Compound  Symmetry  Case  Theory  Result
Au1 Cs2 F1  Cmcm  -  r²SCAN+rVV10  energy above competing phases 40 meV/atom
Be1 Si1 Th1  P-6m2  pair: Be Si  PET-MAD scaled to r²SCAN+rVV10, in a cluster expansion on structures that the potential relaxed and DFT didn't  disordering temperature by a learned potential's cluster expansion, scaled to DFT 2342 K; temperature of full disorder by a learned potential's cluster expansion, scaled to DFT 2475 K; share of antisites at 1000 K by a learned potential's cluster expansion, scaled to DFT 0.0 %; ordering energy by a learned potential's cluster expansion, scaled to DFT 142 meV per atom
LiCaSc2C4  Immm  -  r2SCAN meta-GGA  highest vibration at Γ, without the longitudinal shift 1328 cm⁻¹; lowest optical vibration 153 cm⁻¹; root-mean-square frequency of the vibrations 494 cm⁻¹
NaMgN  P4/nmm  -  r²SCAN with independent particles and rev-vdW-DF2's gap  electronic permittivity by independent particles 5.65; spread of the onset of absorption between polarisations 0.87 eV